Calculated properties

[PET-OMat-S (machine-learned potential)] vacancy-ordered double perovskite Rb2MoBr6: cell volume per atom = 35.0 Å^3/atom
[r2SCAN+rVV10] Ru4Pd4Ni (I4/mmm), uniaxially strained by +3% along [001], zero transverse strain: electronic density of states near the Fermi level (within about 0.2 eV) = 1.497 states/eV per atom
[HSE06] Zr2Pt2GaBi (I-42d), +2% biaxial strain in the (110) plane: calculated band gap Eg = 1.05 eV
[MACE-MPA-0 (machine-learned potential)] CaMnWO6 (P312) (remark: without LO-TO splitting): highest phonon wavenumber at q = 0 (without LO–TO splitting) = 726 cm-1
[HSE06] InGaO3 (P6_1), -2% uniaxial deformation along [0001]: calculated band gap Eg = 3.65 eV [experiment: unstrained InGaO3 (β-Ga2O3 type, C2/m): band gap = 3.3 eV (approximate)]
[r2SCAN+rVV10] Mo2Re2S3Te5 (P3m1), 0.5 GPa: electronic density of states near the Fermi level (within about 0.4 eV) = 0.348 states/eV per atom, spin polarization ratio near the Fermi energy = 25.26 %, maximum atom-resolved spin moment = 0.763 Bohr magnetons
[PBEsol] CaAgAl4Ge2 (R-3m): formation enthalpy = -0.27 eV per atom
[r2SCAN+rVV10] RbK2Cu3P2 (R-3m) (remark: doubtful): electron effective mass m* = 0.38 m_e